crystal	space group	theory	remark	result
Zr3ReOsSi2	I41md	r2SCAN meta-GGA	-	G 70 GPa; elastic modulus (E) 188 GPa
trigonal MgI2(0001) deposited on t-ZrO2(001), lattice match 3	-	r²SCAN+rVV10 with HSE06 band edges	-	valence-band offset (MgI2 minus ZrO2) 1.83 eV; conduction-band offset (MgI2 minus ZrO2) 0.272 eV
Fm-3m Pt(111) on Pm-3m BaZrO3(110), fit 3	-	r²SCAN+rVV10	-	minimum atom–atom distance between film and substrate 2.00 angstrom; potential step due to the interface dipole 1.53 eV
orthorhombic SrHfO3(101) deposited on cubic Cu3NbSe4(100)	-	r²SCAN+rVV10 with HSE06 band edges	-	valence-band offset (SrHfO3 minus Cu3NbSe4) -1.53 eV; conduction-band offset (SrHfO3 minus Cu3NbSe4) 2.07 eV
AgAu gate on amorphous Al2O3	-	r2SCAN meta-GGA	a learned potential made the glass; this method failed a lab check: effective work function on HfO₂	WF_eff 4.36 eV
Pm-3m MgAg(110) on P-3m1 MgBr2(0001)	-	r²SCAN+rVV10	this method failed a lab check: work of separation	work per unit area to separate the interface into two free surfaces 0.205 J m⁻²
β-Al0.25In0.25Ga1.5O3/β-(AlxIn1−x)2O3 (x = 0.75) interface, coherently strained to (010)-oriented β-Al0.5Ga1.5O3	-	a dielectric-dependent hybrid+SOC	-	conduction-band offset (β-Al1.5In0.5O3 minus β-Al0.25In0.25Ga1.5O3) 0.799 eV; calculated E_g(β-Al0.25In0.25Ga1.5O3) 5.06 eV; calculated E_g(β-Al1.5In0.5O3) 6.15 eV
cubic NaCl(100)/hexagonal CuScO2(11-20) stack	-	r²SCAN+rVV10	-	work per unit area to separate the interface into two free surfaces 0.717 J m⁻²; minimum atom–atom distance between film and substrate 2.48 angstrom; potential step due to the interface dipole 0.119 eV